Computed values

[PBEsol] PdNiSn2 (Pmn21): DOS near E_F (about ±0.2 eV) = 0.274 states/eV per atom
[PBE] PbSi2Ge3 (C222_1, orthorhombic): density ρ = 5.308 g cm⁻³, mean nearest-neighbour distance = 2.487 Å, cell length a = 5.884 Å, unit-cell edge length b = 17.50 Å, lattice constant c = 5.848 Å
[PET-OMat-S (machine-learned potential)] MoWO6 (P4/mmm), +1.5% biaxial strain in the (001) plane: softest optical mode frequency at q = 0 (negative if unstable) = -329.4 cm-1
[LDA] CuIn2GeO6 (P-6m2), +1.5% biaxial strain in the (11-20) plane: calculated band gap E_g = 0.0 eV